Simulation summary

Calculations on the (101) surface of Sr2Cu (I4/mmm) (11.0 Å film) with hybrid DFT (HSE06) (remark: doubtful: it includes the strain energy of another functional's geometry) yield a surface energy γ of 0.52 J/m2.

Calculations on the (110) surface plane of ordered Ta0.25Nb0.75Ru (No. 123) (6.4-Å-thick slab) with DFT (r2SCAN) yield an electronic density of states near the Fermi level (within about 0.2 eV) of 0.771 states/eV per atom.

With DFT (r2SCAN), we obtain for the (11-20) surface of HfZr2TiN4 (P-6m2) (6.2 Å film) a calculated band gap of 0.00 eV.

With vdW-DF-C09, we obtain for neutral manganese on the titanium site in Ba3Ti2MnO9 (No. 164) (45-atom host supercell) a net magnetic moment of the simulation cell (spin only) of 12 μB and a largest atomic spin magnetic moment of 2.518 μB.

With SCAN, we obtain for PtPdSi2 (No. 26) an electronic density of states near the Fermi level (within about 0.4 eV) of 0.235 states/eV per atom.

With hybrid DFT (HSE06), we obtain for K2CdPbO4 (No. 10) a calculated band gap of 2.13 eV.

Calculations on the (100) surface plane of MnCoGa (No. 107) (7.4-Å-thick slab) with HSE12 yield a work function of 3.55 eV.

Calculations on Zr5N2 (No. 2) with DFT (r2SCAN) yield an electronic density of states near the Fermi level (within about 0.4 eV) of 0.636 states/eV per atom.